Computed values

According to PBEsol, Ba2ScAgO4 (P4/mmm, No. 123) has a formation enthalpy of -2.58 eV/atom. At the HSE06 level, MgZnO2 (Pmc2_1, No. 26) shows a formation enthalpy of -2.16 eV/atom. At the r2SCAN level, VIr3 (Pm-3m, No. 221) shows a formation enthalpy of -0.53 eV/atom. At the GAM level, Ba2SrMg2As4 (C2/m) shows a formation enthalpy of -0.55 eV/atom.